## anation of [Ga(H2O)6]³⁺ by C2H2N3⁻ in aqueous medium to yield [Ga(C2H3N3)(OH)(H2O)4]²⁺ and H2O, ligand, in any protonation state: 1,2,4-triazole
DLPNO-CCSD(T)/CBS//B3LYP-D4 plus ωB97M-V/SMD solvation with no outer waters results
remark: the same calculation in ωB97M-V/SMD missed its lab check; the method's mean absolute error on like measurements is 9.5 log units
log stability constant (log₁₀ K) at 25 °C: 20.1

## breakdown of Ti(HI)NI2 already adsorbed on N/Ti-terminated TiN(100) into TiNI2* and HI*
harmonic transition-state theory on r²SCAN+rVV10//rev-vdW-DF2 results
remark: the same calculation in rev-vdW-DF2 missed its lab check on barriers; a bond is so stretched that an adsorbate may be little more than its pieces
lg(k_fwd/s⁻¹) at 200 °C: 10.1
lg(k_fwd/s⁻¹) at 300 °C: 10.5
lg(k_fwd/s⁻¹) at 400 °C: 10.8

## the gas-phase dissociation Sn(allyl)Me3 → Sn(allyl)Me2 + CH3
r²SCAN-D4//ωB97X-D3(BJ) results
remark: not checked against measurements
bond dissociation energy at 0 K: 2.62 eV

## H-transfer step from adsorbed CH2C(CH)OH to the Ni(111) surface, CH2C(CH)OH* → CHC(CH)OH* + H*
rev-vdW-DF2 results
TS C···H distance (bond cleavage): 1.69 angstrom
TS imaginary mode frequency with a frozen slab (absolute value): 840 cm^-1
net Bader charge of the adsorbate at the transition state: -0.62 e
ZPVE correction to the forward barrier height: -0.13 eV

## the gas-phase ion-pair formation e⁻ + InHI2 → InHI⁺ + I⁻ + e⁻
r²SCAN-D4//ωB97X-D3(BJ) results
remark: not checked against measurements
0 K thermochemical threshold energy: 6.91 eV

## Co-doped orthorhombic Pbcn HfO2 with 6.25% of cation sites doped and charge-compensating O vacancies on 3.12% of O sites, stress-free, one quasi-random Hf30Co2O62 cell
HSE06 on r²SCAN+rVV10 geometries results
remark: not checked against measurements
top of the occupied states relative to that of the polar Pca2_1 phase, anion-aligned: 0.28 eV
E_CBM − E_CBM(polar Pca21 phase), aligned at the anions: 0.04 eV

## an O vacancy in a stack of amorphous SiO2 between Pt(111) electrodes, 3.8 Å from the electrode's outer plane at interface 1, in the amorphous SiO2, at a site bonded to 2 Si, 9.9×10¹³ per cm²
r²SCAN results
remark: one site in one model
ΔN_Bader of the electrode due to the defect (positive for electrons gained): 0.00
closest Si-Si approach across the vacancy: 2.40 angstrom

## the midpoint of the slip by 1/6[11-2] on (111) in a random fcc Cu0.917Pt0.083 alloy, without segregation
PBEsol on r²SCAN geometries results
remark: not checked against measurements
GSFE: 191 mJ/m²

## O at an interstitial site in amorphous Ga-Zn oxide (Ga:Zn = 2:1 at. ratio), charge -1, with O bonded to Ga at 1.83 Å, Zn at 2.00 Å
r²SCAN results
remark: a learned potential made the glass
Bader charge q_Bader of that O: -0.92 e

## TiO2 (rutile), (100) film clamped to the lattice of WO2, space group C2
r²SCAN+rVV10 results
remark: not checked against measurements; one mode may be slightly unstable
strain energy relative to the unstrained cell: 193.0 meV per formula unit
mean in-plane stress (positive for tension): -9.7 GPa
in-plane strain imposed via the basal lattice parameter (positive = tensile): 6.62 %
in-plane epitaxial strain applied through c (positive for tension): -6.06 %

## self-trapped-hole peroxide state (q = +2) in amorphous InGaZnO4 quenched at 3 K/ps, on atoms within a few Å of an O site at the top of the valence band, originally bonded to Ga at 1.80 Å, Zn at 1.91 Å, Zn at 1.98 Å
r²SCAN results
remark: a learned potential made the glass; not checked against measurements, and a related check on crystals missed; a single hole may be bound too weakly; one site in one model; the holes would rather be in the valence band
correlation energy U: 0.16 eV

## (510) symmetric tilt boundary with a Σ13 misorientation about [001] in face-centred cubic Rh
GGA-PBEsol results
remark: the same calculation in r2SCAN missed its lab check
interfacial energy of the grain boundary: 1.761 J/m^2

## Rh adatom on free-standing 1T-phase PtSe2 monolayer with a single Pt monovacancy
rev-vdW-DF2 on r²SCAN+rVV10 geometries results
remark: not checked against measurements; may not be converged; a trap on the path costs more to leave; from below, a trap on the path costs more to leave; leaving the opening costs more
ΔE‡ for downward passage through the sheet, relative to the landing site on the upper face: 0.02 eV
Ea for penetration of the sheet from below, from the landing site: 2.85 eV

## carbon-depositing step COH* → OH* + C* on silicon-terminated CoSi2(111)
RPBE//rev-vdW-DF2 results
transition-state energy relative to the adsorbed reactant: 1.09 eV

## neodymium- and fluorine-doped TiO2 anatase (1 Nd in place of titanium and 1 F in place of oxygen in 8 formula units), lowest arrangement found, stress-free, space group Cm, the ideal anatase cell's axes a ≤ b, single domain at 0 K and fixed strain
LDA results
remark: the same calculation in r2SCAN+rVV10 missed its lab check; a very soft mode makes the permittivity uncertain along one axis; functionals disagree over twofold along one direction; the cell is polar, so this may be a frozen ferroelectric's response
average static dielectric constant: 45.5
static dielectric constant along a: 31.8
static dielectric tensor component εbb: 80.5
total (ionic + electronic) dielectric constant in the c direction: 24.4

## an adatom of Cl on free-standing monolayer 1T-ZrS2
rev-vdW-DF2 results
remark: a carrier spreads over the cell; one charge is never the lowest in HSE06 (negative U); its spin or shape changed in this method; such values missed their lab check
E(+/0) - E_VBM: 0.56 eV
E_CBM - E(+/0): 0.58 eV
ε(+1/0) − E_vac: -6.04 eV
E(0/−) - E_VBM: 0.20 eV
E_CBM - E(0/−): 0.94 eV
ε(0/-1) − E_vac: -6.39 eV

## polar Pca2₁ phase of ZrO2 with 3.12 cat.% Ba and compensating vacancies on 1.56% of O sites, (111) film at +1% biaxial strain, one quasi-random Zr31BaO63 cell, uniform polarization reversal with the polar and spacer layers swapping roles
LDA results
remark: not checked against measurements
polarization reversal barrier: 46.5 meV per formula unit
relative energy of the reversed state (initial state = 0, dopants not redistributed): 24.3 meV per formula unit
Ps = ΔP/2 along the c axis: 50.0 μC cm⁻²

## amorphous Al2O3, one Ar atom
r²SCAN+rVV10 results
remark: not checked against measurements; a learned potential made the glass; in some cells counted from a lower form of the glass
solution energy at the most stable site (relative to the free gas, negative if bound, median of 5 cells): 1.10 eV
E_sol + ΔZPE (lowest-energy site, free-gas reference, negative if bound, median of 5 cells): 1.13 eV

## amorphous 2:1:1 indium-gallium-zinc oxide, In atom (with a share of the trapped electrons; neighbours O at 2.16, 2.18, 2.19, 2.23 and 2.65 Å; nearest metal In at 2.83 Å; 5.0 Å from the defect) at interstitial H (charge -1; as a hydroxyl; nearest metals Zn at 2.3 Å, In at 2.6 Å, In at 2.7 Å, In at 3.0 Å and In at 3.0 Å)
r²SCAN ΔSCF results
remark: not checked against measurements; a learned potential made the glass; it may ionize in a larger cell; metals trap two of the electrons, and in HSE06 such forms are almost never as stable as charge +1; without the cell's charged background, about 0.2 eV higher per unit of positive charge
indium 3d core-level binding energy minus its mean value in the film without defects: -0.78 eV

## the gas-phase dissociation CrI2⁺ (rearranged) → CrI⁺ + I
ωB97M-V//ωB97X-D3(BJ) results
remark: not checked against measurements; includes a large, rough spin-orbit shift
dissociation energy (T = 0 K): 1.35 eV

## reaction Si3H8* → SiH3SiHSiH3* + H* on Ru/Si-terminated CsCl-type RuSi(110) precovered with 1.2 dmbd per nm², 1.7 nm² cell, dmbd: 2,3-dimethylbutadiene
optB88-vdW//rev-vdW-DF2 results
remark: the same calculation in rev-vdW-DF2 missed its lab check on clean surfaces' barriers; a bond is so stretched that an adsorbate may be little more than its pieces; an adsorbed state may be short-lived; the surface itself rearranges
Ea of the reverse step, with the products adsorbed apart as the reference: 0.01 eV

## Cl on O's site in amorphous In-Ga-Zn oxide (In:Ga:Zn = 1:4:1), at an O site originally bonded to Ga at 1.82 Å, Zn at 1.96 Å, In at 2.08 Å
HISS results
remark: a learned potential made the glass; not checked against measurements; one site in one model; includes a lasting rearrangement of the glass
E_CBM - E(+/−): -0.21 eV

## [Cu(C4H5NO4)(H2O)]⁻ anion in water, distorted T-shaped, singlet, ligand bound by 1 amine N and 1 carboxyl O; ligand, in any protonation state: iminodiacetate
B3LYP-D4/C-PCM with no outer waters results
highest harmonic frequency: 3794 cm^-1

## Langmuir–Hinshelwood step cyclo[CCHCH(O)CHCHCH](a) + O(a) → cyclo[CCH(O)CHCCHCH](a) + OH(a) over W(110)
harmonic transition-state theory on rev-vdW-DF2 results
remark: this method missed its lab check on barriers
log10 k_fwd (s⁻¹ per site, unit coverages) at 200 °C: -7.1
log10 k_fwd (s⁻¹ per site, unit coverages) at 300 °C: -3.5
log10 k_fwd (s⁻¹ per site, unit coverages) at 400 °C: -1.0
300 °C reverse rate constant per site at unit coverages, log10(k/s⁻¹): 8.9